formula	space group	case	theory	remark	result	experiment
cubic zirconium(IV) carbide	-	(001) surface, 14.1 Å thick layer	DFT-PBEsol	doubtful: it includes the strain energy of another functional's geometry	surface energy 1.83 J/m2	ZrC (Fm-3m): mean surface energy 0.9 J/m²
1T-hafnium(IV) sulfide	-	ultrathin sheet, number of layers: 3	DFT-r2SCAN	-	ionization potential 6.64 eV	-
GaAl2AsSb2	P3m1	-	PET-OMat-S (machine-learned potential)	-	lowest optical phonon at the zone centre (negative if imaginary) 44.52 cm⁻¹	-
L12 AgPt<sub>3</sub>	-	-	DFT-PBE	-	density of states within about 0.4 eV of the Fermi level 0.858 states/eV per atom; shear modulus (Hill average) 61.37 GPa; Young's modulus (Hill average) 167.2 GPa; Poisson's ratio (Hill average) 0.363; longitudinal speed of sound in a polycrystal 3.969 km/s; transverse speed of sound in a polycrystal 1.843 km/s	-